Simulation summary

Task: estimate the r²SCAN result for the RuIr (001) surface (Pmma, orthorhombic) (4.7 Å thin film).
Answer: specific surface energy 2.76 J/m²

Q: What does PBEsol give for the (10-11) surface of Ta6Fe7 (R-3m) (8.2 Å film)?
A: The specific surface energy is 3.44 J/m².

Q: What does HSE12s give for the PdCo$_{3}$SiGe$_{3}$ (010) surface (Cm, monoclinic) (7.1 Å thin film) (remark: doubtful: it includes the strain energy of another functional's geometry)?
A: The specific surface energy is 1.54 J/m².

Task: estimate the r2SCAN+D4 result for the ordered Ba$_{0.5}$Sr$_{0.5}$Te (11$\bar{2}$0) surface (R3m, rhombohedral) (9.4 Å thin film).
Answer: specific surface energy 0.59 J/m²

Task: estimate the r²SCAN result for the Sc$_{3}$Sb$_{2}$S (10$\bar{1}$0) surface (P$\bar{3}$m1, trigonal) (13.6 Å thin film).
Answer: specific surface energy 1.28 J/m²

Task: estimate the LDA result for the (001) surface of PdIn (P213) (5.2 Å film) (remark: doubtful: it includes the strain energy of another functional's geometry).
Answer: specific surface energy 1.25 J/m²

Q: What does PET-MAD-S 1.6 (machine-learned potential) give for the CaYPt$_{4}$Sn$_{2}$ (11$\bar{2}$0) surface (P$\bar{6}$m2, hexagonal) (6.8 Å thin film)?
A: The specific surface energy is 1.19 J/m².

Q: What does mBEEF give for the FrCdI$_{3}$ (001) surface (C2/m, monoclinic) (6.1 Å thin film) (remark: doubtful: it includes the strain energy of another functional's geometry)?
A: The specific surface energy is 0.07 J/m².